{"formula": "Cu", "sg": "Fm-3m", "case": "Fe substituting for Cu, 1 in 27", "xc": "DFT (PBE)", "substitution energy [eV]": 0.8}
{"formula": "hexagonal Nb2CP", "sg": "P6_3/mmc", "case": "B dopant on a C site (B_C), 1 out of 8", "xc": "r2SCAN meta-GGA", "substitution energy [eV]": -0.2}
{"formula": "FeSi-type RuSi", "sg": "P213", "case": "Ge substituting for Si, 1 in 16", "xc": "rev-vdW-DF2", "remark": "doubtful: it includes the strain energy of another functional's geometry", "substitution energy [eV]": 0.9}
{"formula": "β-stannous telluride", "case": "Ga dopant on a Sn site (Ga_Sn), 1 out of 16", "xc": "PET-OMat-S (machine-learned potential)", "substitution energy [eV]": 0.1}
{"formula": "monoclinic ordered In0.375Al0.625P", "sg": "Cm", "case": "Sb dopant on a P site (Sb_P) (site 8 of 8), 1 out of 16", "xc": "PET-OMat-S (machine-learned potential)", "substitution energy [eV]": 1.1}
{"formula": "Li2ZnSnSe4", "sg": "I-4", "case": "Bi substituting for Zn, 1 in 4", "xc": "DFT (PBEsol)", "remark": "doubtful: it includes the strain energy of another functional's geometry", "substitution energy [eV]": 2.2}
{"formula": "monoclinic ordered Sn0.125Si0.375Ge0.5", "sg": "Cm", "case": "Al dopant on a Si site (Al_Si) (site 1 of 3), 1 out of 12", "xc": "r2SCAN meta-GGA", "substitution energy [eV]": 0.2}
{"formula": "inverse spinel magnesium orthostannate", "sg": "Imma", "case": "Ga dopant on a Sn site (Ga_Sn), 1 out of 4", "xc": "DFT (PBE)", "substitution energy [eV]": 1.6}
{"formula": "monoclinic Al4ZrNa", "sg": "Pm", "case": "Zn dopant on an Al site (Zn_Al) (site 1 of 4), 1 out of 16", "xc": "DFT (PBEsol)", "substitution energy [eV]": 0.2}
{"formula": "monoclinic ordered Si0.25Ge0.75O2", "sg": "C2", "case": "In dopant on a Si site (In_Si), 1 out of 4", "xc": "MACE-MPA-0 (machine-learned potential)", "substitution energy [eV]": 5.8}
{"formula": "cubic ordered ThAs0.25P0.75", "sg": "Im-3m", "case": "Sn dopant on an As site (Sn_As), 1 out of 4", "xc": "PET-MAD-S 1.6 (machine-learned potential)", "substitution energy [eV]": 1.9}
{"formula": "rhombohedral ordered Si0.5Ge0.25Sn0.25", "sg": "R3m", "case": "Mg dopant on a Sn site (Mg_Sn), 1 out of 7", "xc": "r2SCAN meta-GGA", "remark": "doubtful: it includes the strain energy of another functional's geometry", "substitution energy [eV]": 0.7}
{"formula": "Ga4Al4P5As3", "sg": "Cm", "case": "C substituting for P (site 2 of 5), 1 in 10", "xc": "PW91", "remark": "doubtful: it includes the strain energy of another functional's geometry", "substitution energy [eV]": 2.7}
{"formula": "theta-CuAl2", "case": "Pt dopant on a Cu site (Pt_Cu), 1 out of 8", "xc": "MACE-MPA-0 (machine-learned potential)", "substitution energy [eV]": -1.9}
{"formula": "Zr4MoC5", "sg": "R-3m", "case": "Ta substituting for Zr (site 1 of 2), 1 in 12", "xc": "r2SCAN meta-GGA", "remark": "doubtful: it includes the strain energy of another functional's geometry", "substitution energy [eV]": 0.5}
{"formula": "rhombohedral ordered In1.5Al0.5O3", "sg": "R3", "case": "Si dopant on an Al site (Si_Al), 1 out of 4", "xc": "DFT (PBE)", "substitution energy [eV]": 1.7}
{"formula": "tetragonal CuTi2", "sg": "I4/mmm", "case": "Hf dopant on a Ti site (Hf_Ti), 1 out of 18", "xc": "PET-OMAD-S (machine-learned potential)", "substitution energy [eV]": 0.1}
{"formula": "MoPt2Si3", "sg": "Pmc21", "case": "Zn substituting for Si (next to 2 Mo, 4 Pt and 2 Si), 1 in 12", "xc": "DFT (PBE)", "remark": "doubtful: it includes the strain energy of another functional's geometry", "substitution energy [eV]": 0.9}
{"formula": "monoclinic Ta2LuYO8", "sg": "C2", "case": "Nb dopant on a Ta site (Nb_Ta) (site 1 of 2), 1 out of 4", "xc": "SCAN", "remark": "doubtful: it includes the strain energy of another functional's geometry", "substitution energy [eV]": 0.3}
{"formula": "cubic AgKGeF6", "sg": "F-43m", "case": "Al dopant on a Ge site (Al_Ge), 1 out of 4", "xc": "DFT (PBEsol)", "remark": "doubtful: it includes the strain energy of another functional's geometry", "substitution energy [eV]": -2.7}
{"formula": "trigonal Cd2SrAs2", "sg": "P-3m1", "case": "La dopant on a Sr site (La_Sr), +1.2% biaxial strain in the (0001) plane (indexed on the ordered cell), 1 in 6", "xc": "DFT (PBEsol)", "remark": "doubtful", "substitution energy [eV]": 0.0}
{"formula": "hexagonal Ag3Au", "sg": "P6_3/mmc", "case": "Ga dopant on an Au site (Ga_Au), 1 out of 6", "xc": "DFT (PBEsol)", "remark": "doubtful", "substitution energy [eV]": 0.0}
{"formula": "WMoN2", "sg": "P3m1", "case": "Hf substituting for W (site 2 of 2), 1 in 8", "xc": "MACE-MPA-0 (machine-learned potential)", "remark": "doubtful", "substitution energy [eV]": -2.2}
{"formula": "rhombohedral AlInNSb", "sg": "R3m", "case": "Ge dopant on a Sb site (Ge_Sb), 1 out of 7", "xc": "PET-MAD-S 1.6 (machine-learned potential)", "substitution energy [eV]": 0.2}